Simulation summary

compound, symmetry, case, method, remark, highest Γ-point phonon frequency [1/cm]
GaHfCo2, P4/mmm, (001) plane strained biaxially by +3%, MACE-MPA-0 (machine-learned potential), without LO-TO splitting, 182
TiNi2In, Fm-3m, -, PBEsol, without LO-TO splitting, 224
KBaOH, P4/nmm, -, SevenNet-l3i5 (machine-learned potential), without LO-TO splitting, 733
AuTi2C MAX phase, -, -, PBEsol, without LO-TO splitting, 636
monoclinic As2Se3, P21/c, -1% uniaxial strain along [001], r2SCAN+D3(BJ), without LO-TO splitting, 285
AuPt5, P4/mmm, (001) plane strained biaxially by -2.4%, SevenNet-0 (machine-learned potential), without LO-TO splitting, 122
ZrTe2, R-3m, -, rVV10, without LO-TO splitting, 208
InAuHf, F-43m, -, PET-OMat-S (machine-learned potential), without LO-TO splitting, 155